Calculated properties

| Compound | Symmetry | System | Functional | Remark | Result |
|---|---|---|---|---|---|
| Ir | Fm-3m | open step edge parallel to [11-2] between (111) terraces, unreconstructed, monatomic step, from vicinal (132), terrace width 5.4 Å | LDA on rescaled PBEsol geometries | the same calculation in r2SCAN+rVV10 missed its lab check | formation energy per step-edge period 1527 meV; step formation energy β per unit length 325.9 meV/Å |
| Mo | Im-3m | [01-1] step (for a miscut toward (111)) on the (211) surface, unreconstructed, monatomic step, from vicinal (855), terrace width 11.7 Å | RPBE on rescaled PBEsol geometries | the same calculation in r2SCAN+rVV10 missed its lab check; depends on the convention for the terraces' area, here their perpendicular projection | formation energy per step-edge period 310 meV; step formation energy β per unit length 69.0 meV/Å |
| WSi2 | - | step along [1-10] on the (110) surface, C11b structure, unreconstructed, one layer high, from the vicinal (3 3 -2) surface with terraces 11.7 Å wide, lowest-energy edge termination in PBEsol at midway chemical potentials, whose least coordinated atom is Si with 5 neighbours, with 1 more Si atom per period than the crystal and its terraces would have | r2SCAN+rVV10 on rescaled PBEsol geometries | this method missed its lab check; not converged with the slab's thickness or the k-mesh; the unreconstructed terrace may be unstable against steps | step energy per repeat unit at the midpoint of the pure-element chemical potential limits -20 meV; step energy per unit length at chemical potentials midway between the pure-element limits -4.3 meV/Å; formation energy per step period at the chemical potential of elemental tungsten 227 meV; formation energy per step period at the chemical potential of elemental silicon -267 meV |
| CoSi2 | - | A step (close-packed, with a square microfacet) on the (111) surface, fluorite structure, unreconstructed, terrace ending in a whole Si-Co-Si layer, one layer high, from the vicinal (223) surface with terraces 15.2 Å wide, lowest-energy edge termination in PBEsol at midway chemical potentials, whose least coordinated atom is Si with 5 neighbours, with 1 more Si atom per period than the crystal and its terraces would have | GGA-PBEsol | the same calculation in r2SCAN+rVV10 missed its lab check | step energy per repeat unit at the midpoint of the pure-element chemical potential limits 835 meV; step energy per unit length at chemical potentials midway between the pure-element limits 222.4 meV/Å; formation energy per step period at the chemical potential of elemental cobalt 1273 meV; formation energy per step period at the chemical potential of elemental silicon 398 meV |
| Cu | Fm-3m | surface step with line direction [011] on the (100) plane, unreconstructed, monatomic step, from vicinal (3 -1 1), terrace width 3.8 Å | r2SCAN+rVV10 on rescaled PBEsol geometries | this method missed its lab check | formation energy per step-edge period 200 meV; step formation energy β per unit length 79.3 meV/Å |
| RuAl | Pm-3m | step (edge ∥ [011]) on the (100) surface (Al termination), unreconstructed, one layer high, from the vicinal (2 -1 1) surface with terraces 4.2 Å wide, second lowest-energy edge termination in PBEsol at midway chemical potentials, whose least coordinated atom is Al with 4 neighbours, with 1 more Al atom per period than the crystal and its terraces would have | r2SCAN+rVV10 on rescaled PBEsol geometries | this method missed its lab check | step energy per repeat unit at the midpoint of the pure-element chemical potential limits 2074 meV; step energy per unit length at chemical potentials midway between the pure-element limits 491.9 meV/Å; formation energy per step period at the chemical potential of elemental ruthenium 2774 meV; formation energy per step period at the chemical potential of elemental aluminum 1373 meV |
| Ru | P63/mmc | open step edge parallel to [1-100] between (0001) terraces, unreconstructed monatomic steps, vicinal (11-28) surface, terrace width 5.4 Å, averaged over the two alternating steps | RPBE on rescaled PBEsol geometries | the same calculation in r2SCAN+rVV10 missed its lab check | formation energy per step-edge period 1031 meV; step formation energy β per unit length 218.2 meV/Å |
| NiAl | Pm-3m | step along [010] on the Al-ended (100) surface, unreconstructed, one layer high, from the vicinal (301) surface with terraces 8.6 Å wide, lowest-energy edge termination in PBEsol at midway chemical potentials, whose least coordinated atom is Al with 8 neighbours, with 0.5 fewer Al atoms per period than the crystal and its terraces would have | LDA on rescaled PBEsol geometries | the same calculation in r2SCAN+rVV10 missed its lab check; not converged with the slab's thickness or the k-mesh | step energy per repeat unit at the midpoint of the pure-element chemical potential limits 58 meV; step energy per unit length at chemical potentials midway between the pure-element limits 20.5 meV/Å; formation energy per step period at the chemical potential of elemental nickel -297 meV; formation energy per step period at the chemical potential of elemental aluminum 413 meV |
| Al | Fm-3m | surface step with line direction [011] on the (100) plane, unreconstructed, monatomic step, from vicinal (5 -1 1), terrace width 7.1 Å | r2SCAN+rVV10 on rescaled PBEsol geometries | this method missed its lab check | formation energy per step-edge period 128 meV; step formation energy β per unit length 45.4 meV/Å |
| NiSi2 | - | B step (close-packed, with a triangular microfacet) on the (111) surface, fluorite structure, unreconstructed, terrace ending in a whole Si-Ni-Si layer, one layer high, from the vicinal (110) surface with terraces 4.4 Å wide, lowest-energy edge termination in PBEsol at midway chemical potentials, whose least coordinated atom is Ni with 6 neighbours, stoichiometric | GGA-PBEsol | the same calculation in r2SCAN+rVV10 missed its lab check | formation energy per step-edge period 414 meV; step formation energy β per unit length 108.5 meV/Å |
| TiN | Fm-3m | type A step edge (close-packed, square-microfaceted) on the nitrogen-terminated (111) face, vicinal (335), terrace width = 9.5 Å, step height = 1 layer, unreconstructed, minimum-energy edge termination (PBEsol, midpoint μ), CN_min = 3 (N), N deficit vs bulk + terraces = 0.33 atoms/period | RPBE on rescaled PBEsol geometries | the same calculation in r2SCAN+rVV10 missed its lab check; a single point with large forces left, so relaxing it would change the energy; the unreconstructed terrace may be unstable against steps | step energy per repeat unit at the midpoint of the pure-element chemical potential limits -801 meV; step energy per unit length at chemical potentials midway between the pure-element limits -264.7 meV/Å; formation energy per step period at the chemical potential of elemental titanium -1313 meV; formation energy per step period at the chemical potential of elemental nitrogen -290 meV |